{"formula": "Zr6Zn23Si", "sg": "Fm-3m", "case": "(111) surface", "xc": "learned potential, on a structure that it relaxed and DFT didn't", "ΔE_Cl* (MLFF energy and relaxation, not DFT-relaxed) [eV]": -2.68, "adsorption energy of OH predicted by a machine-learned interatomic potential on its own optimized structure, with no DFT optimization [eV]": -1.94, "machine-learning force field (MLFF) ΔE_ads(Cl) − ΔE_ads(OH) after MLFF relaxation with no DFT refinement [eV]": -0.74}